compound & space group & case & method & result & experimental value \\
\hline
Mg$_{2}$Rh$_{4}$Si$_{3}$SnY$_{2}$ & Cm & - & HSE06 & theoretical energy band gap 0.00 eV & - \\
IrNb$_{2}$PdSi$_{2}$ & Pmc2$_{1}$ & (010) facet, 22.0-Å-thick slab & LDA & average DOS within approximately ±0.2 eV of the Fermi level 0.682 states/eV per atom & - \\
IrRhAl4 & C2/m & (010) surface, 3.6 Å film & r2SCAN & work function φ 3.92 eV & - \\
CoRu$_{3}$ & P6$_{3}$/mmc & (0001) facet, 8.3-Å-thick slab & PBEsol & E$_{surf}$ 2.94 J/m^2 & - \\
In$_{2}$Se$_{6}$Ta$_{3}$ & C2 & - & PBEsol & unit-cell edge length a 10.31 angstrom; cell parameter along the b axis 5.955 angstrom; c 8.895 angstrom & - \\
Ga3AlAs4 & R3m & Pb substituting for Al (site 2 of 2), 1 in 6 & PET-OMat-S (machine-learned potential) & substitutional energy 1.76 eV & - \\
Br$_{6}$Ga$_{2}$Ra & - & neutral point defect V$_{Ra}$ in a sheet, periodic cell with 36 atoms & PBEsol & valence band maximum below the vacuum level 6.28 eV & - \\
CdMg$_{2}$O$_{5}$Zn$_{2}$ & I$\bar{4}$m2 & point defect Li$_{Cd}$, on 1 of 5 sublattice sites & r2SCAN & unit-cell edge length a 3.261 angstrom; c 23.31 angstrom; mean dopant-site bond length (CN = 4) 2.033 angstrom; relative variation of the volume per atom -1.631 % & - \\
Fe5Co3B8 & Pmm2 & - & r2SCAN & average DOS within approximately ±0.4 eV of the Fermi level 0.572 states/eV per atom; DOS spin polarization near E$_{F}$ -26.51 %; largest local spin magnetic moment μ$_{spin}$ 1.730 Bohr magnetons & - \\
Al$_{3}$GaPSb$_{3}$ & Pm & - & PET-OMat-S (machine-learned potential) & longitudinal wave speed c$_{L}$ in a polycrystal 4.728 km/s; aggregate shear-wave velocity V$_{S}$ 2.682 km/s; Debye temperature derived from elastic moduli 293.0 K & - \\
cadmium dichloride & Fdd2 & - & HISS+SOC & theoretical energy band gap 5.39 eV & CdCl2 (phase not stated): band gap 6.7 eV (35 K, approximate, onset of interband transition above exciton peak, reflectance) \\
Cr$_{2}$Ta & Fd$\bar{3}$m & point defect Mn$_{Cr}$, on 1 of 16 sublattice sites & r2SCAN & average DOS within approximately ±0.4 eV of the Fermi level 1.021 states/eV per atom & - \\
Ag$_{12}$AlZn$_{3}$ & P4/mmm & neutral point defect C$_{i}$, 32-atom cell, chemical potentials of the pure elements & PBEsol & formation enthalpy 3.35 eV & - \\
Ti10Sn7 & P-31m & (10-11) surface, 8.7 Å film & PBEsol & average DOS within approximately ±0.2 eV of the Fermi level 1.139 states/eV per atom & - \\
Sc2MnTeO8 & Cmmm & - & AK13 & largest local spin magnetic moment μ$_{spin}$ 2.999 Bohr magnetons & - \\
Ba3SeO6 & R-3 & Cs substituting for Ba (6-fold site), 1 in 9 & r2SCAN & unit-cell edge length a 6.241 angstrom; c 14.51 angstrom; mean dopant-site bond length (CN = 6) 2.721 angstrom; relative variation of the volume per atom 3.011 % & - \\